DFT results

Ni(Me-amd)2 adsorbed on Al-terminated NiAl(100), Me-amd: N,N'-dimethylacetamidinate by r²SCAN+rVV10//rev-vdW-DF2 (remark: the same calculation in rev-vdW-DF2 missed its lab check; some starts fell apart, so it may be short-lived) -> ΔE_ads (negative for stable adsorption) -6.67 eV, formation energy relative to Ni(s), CH4(g), NH3(g) and H2(g) 5.02 eV
acetylacetone (enol) adsorbed on fluorinated α-Al2O3(0001), with 5.1 terminal F and 5.1 bridging F per nm², coverage 0.73 per nm², intact by HSE06-D3//r²SCAN+rVV10 (remark: not checked against measurements; a bond of the surface opens) -> binding energy to the surface (negative if bound) -1.70 eV